crystal & system & method & remark & result \\
\hline
F_O defect in a-In-Ga-Zn-O with a cation ratio of In:Ga:Zn = 5:1:6 & O site, originally CN = 3 with r(O–In) = 2.14, 2.20, 2.21 Å & HSE06 (relaxed in HSE06) & a learned potential made the glass; not checked against measurements; one site in one model; includes a lasting rearrangement of the glass & (-1/+1) transition level below the conduction band -0.75 eV \\
O_i in a-In-Ga-O (In:Ga = 2:1) & site where it relaxes to a peroxide ion in the 0 charge state, with one O coordinated to In at 2.15 and 2.15 Å and the other to Ga at 1.93 Å and In at 2.30 Å & r2SCAN & a learned potential made the glass; not checked against measurements, and a related check on crystals missed; a single hole may be bound too weakly; one site in one model & (-1/0) acceptor level below the conduction band 0.02 eV; (-2/-1) double acceptor level below the conduction band 0.74 eV; (-1/0) acceptor level above the valence band 1.51 eV; (-2/-1) double acceptor level above the valence band 0.80 eV \\